First-principles data

Within r2SCAN+rVV10, Cd₄S₂SeTe (space group Pm) is found to have a d_avg (Cd site to first-shell neighbours) of 2.739 Å.